First-principles data

[DFT-r2SCAN] CeNiC₂ (space group Amm2): mean Bader charge on cerium atoms = 1.67 e, mean Bader charge on nickel atoms = 0.14 e, mean Bader charge on carbon atoms = -0.91 e
[DFT-r2SCAN] Mg₃Ga₅ (space group Cmcm): mean Bader charge on magnesium atoms = 1.54 e, mean Bader charge on gallium atoms = -0.92 e
[r²SCAN+rVV10] Cs₃RbTl₂Br₆ (space group C2/m): mean Bader charge on cesium atoms = 0.83 e, mean Bader charge on rubidium atoms = 0.84 e, mean Bader charge on thallium atoms = 0.68 e, mean Bader charge on bromine atoms = -0.78 e
[DFT-r2SCAN] MgHfIr2 (space group P4/mmm): mean Bader charge on magnesium atoms = 1.63 e, mean Bader charge on hafnium atoms = 1.79 e, mean Bader charge on iridium atoms = -1.71 e
[DFT-r2SCAN] Sr₃Ni₆As₂P₄ (space group Immm): mean Bader charge on strontium atoms = 1.42 e, mean Bader charge on nickel atoms = 0.06 e, mean Bader charge on arsenic atoms = -0.72 e, mean Bader charge on phosphorus atoms = -0.79 e
[DFT-r2SCAN] Ba₂Au₄Zn₃In (space group P-4m2): mean Bader charge on barium atoms = 1.34 e, mean Bader charge on gold atoms = -0.97 e, mean Bader charge on zinc atoms = 0.28 e, mean Bader charge on indium atoms = 0.35 e
[DFT-r2SCAN] MnNi₂ (space group Pnma): mean Bader charge on manganese atoms = 0.62 e, mean Bader charge on nickel atoms = -0.31 e
[r²SCAN+rVV10] La₆Ge₂SiSe₃ (space group C2/m): mean Bader charge on lanthanum atoms = 1.60 e, mean Bader charge on germanium atoms = -1.82 e, mean Bader charge on silicon atoms = -1.84 e, mean Bader charge on selenium atoms = -1.37 e
[DFT-r2SCAN] SrPt₂Sn₂ (space group P4/nmm): mean Bader charge on strontium atoms = 1.45 e, mean Bader charge on platinum atoms = -1.26 e, mean Bader charge on tin atoms = 0.54 e
[DFT-r2SCAN] Na₂CoH₅ (space group P4/mmm): mean Bader charge on sodium atoms = 0.86 e, mean Bader charge on cobalt atoms = 0.50 e, mean Bader charge on hydrogen atoms = -0.44 e
[DFT-r2SCAN] ScCo₄In (space group F-43m): mean Bader charge on scandium atoms = 1.52 e, mean Bader charge on cobalt atoms = -0.40 e, mean Bader charge on indium atoms = 0.10 e
[DFT-r2SCAN] Pt₂SnSb (space group P-6m2): mean Bader charge on platinum atoms = -0.81 e, mean Bader charge on tin atoms = 0.95 e, mean Bader charge on antimony atoms = 0.68 e
[DFT-r2SCAN] FeCo₃Pt (space group P2₁/m): mean Bader charge on iron atoms = 0.53 e, mean Bader charge on cobalt atoms = 0.11 e, mean Bader charge on platinum atoms = -0.85 e
[r²SCAN+rVV10] (NH₄)₂SrFe(CN)₆·2H₂O (space group C2/c): mean Bader charge on strontium atoms = 1.71 e, mean Bader charge on iron atoms = 1.04 e, mean Bader charge on carbon atoms = 0.82 e, mean Bader charge on oxygen atoms = -1.23 e, mean Bader charge on nitrogen atoms = -1.45 e, mean Bader charge on hydrogen atoms = 0.53 e
[DFT-r2SCAN] CoPtSn₄ (space group P4/mmm): mean Bader charge on cobalt atoms = -0.50 e, mean Bader charge on platinum atoms = -1.31 e, mean Bader charge on tin atoms = 0.45 e
[DFT-r2SCAN] V₉Au₂Al (space group Pmmm): mean Bader charge on vanadium atoms = 0.50 e, mean Bader charge on gold atoms = -2.04 e, mean Bader charge on aluminum atoms = -0.40 e
[DFT-r2SCAN] Ag₂Au₃Sn (space group Cmmm): mean Bader charge on silver atoms = 0.20 e, mean Bader charge on gold atoms = -0.37 e, mean Bader charge on tin atoms = 0.71 e
[DFT-r2SCAN] tricobalt diphosphide (space group P-4m2): mean Bader charge on cobalt atoms = 0.24 e, mean Bader charge on phosphorus atoms = -0.36 e
[DFT-r2SCAN] CoRhIr (space group P3m1): mean Bader charge on cobalt atoms = 0.38 e, mean Bader charge on rhodium atoms = -0.12 e, mean Bader charge on iridium atoms = -0.26 e
[DFT-r2SCAN] Ba2Cr3As2O2 (space group I4/mmm): mean Bader charge on barium atoms = 1.41 e, mean Bader charge on chromium atoms = 0.95 e, mean Bader charge on arsenic atoms = -1.43 e, mean Bader charge on oxygen atoms = -1.40 e
[DFT-r2SCAN] Zn₃In₃Ga₈ (space group Immm): mean Bader charge on zinc atoms = -0.01 e, mean Bader charge on indium atoms = 0.29 e, mean Bader charge on gallium atoms = -0.11 e
[DFT-r2SCAN] NbCrB₃ (space group Cmcm): mean Bader charge on niobium atoms = 1.45 e, mean Bader charge on chromium atoms = 0.90 e, mean Bader charge on boron atoms = -0.78 e
[DFT-r2SCAN] Lu₃IrO₇ (space group P2₁/m): mean Bader charge on lutetium atoms = 2.23 e, mean Bader charge on iridium atoms = 2.06 e, mean Bader charge on oxygen atoms = -1.25 e
[r²SCAN+rVV10] Rb₂PoAt₆ (space group I4/m): mean Bader charge on rubidium atoms = 0.84 e, mean Bader charge on polonium atoms = 0.86 e, mean Bader charge on astatine atoms = -0.42 e
[DFT-r2SCAN] DyPdGe (space group Pmmn): mean Bader charge on dysprosium atoms = 1.63 e, mean Bader charge on palladium atoms = -0.99 e, mean Bader charge on germanium atoms = -0.63 e
[r²SCAN+rVV10] ordered BaSe₀.₅S₀.₅ (space group R-3m): mean Bader charge on barium atoms = 1.45 e, mean Bader charge on selenium atoms = -1.43 e, mean Bader charge on sulfur atoms = -1.47 e
[DFT-r2SCAN] NaCePd₂In₄ (space group Amm2): mean Bader charge on sodium atoms = 0.80 e, mean Bader charge on cerium atoms = 1.41 e, mean Bader charge on palladium atoms = -1.04 e, mean Bader charge on indium atoms = -0.03 e
[DFT-r2SCAN] CaPd2Sn (space group Pmmn): mean Bader charge on calcium atoms = 1.43 e, mean Bader charge on palladium atoms = -0.78 e, mean Bader charge on tin atoms = 0.13 e
[DFT-r2SCAN] Zr3Rh4Cu (space group Pmmm): mean Bader charge on zirconium atoms = 1.67 e, mean Bader charge on rhodium atoms = -1.22 e, mean Bader charge on copper atoms = -0.13 e
[DFT-r2SCAN] LiSn3Sb(PO4)6 (space group R3): mean Bader charge on lithium atoms = 0.94 e, mean Bader charge on tin atoms = 2.78 e, mean Bader charge on antimony atoms = 3.29 e, mean Bader charge on phosphorus atoms = 3.92 e, mean Bader charge on oxygen atoms = -1.50 e
[r²SCAN+rVV10] PaOI₂ (space group R3m): mean Bader charge on protactinium atoms = 2.35 e, mean Bader charge on oxygen atoms = -1.28 e, mean Bader charge on iodine atoms = -0.53 e
[DFT-r2SCAN] Fe₃Rh₂Pd (space group P4/mmm): mean Bader charge on iron atoms = 0.66 e, mean Bader charge on rhodium atoms = -0.69 e, mean Bader charge on palladium atoms = -0.62 e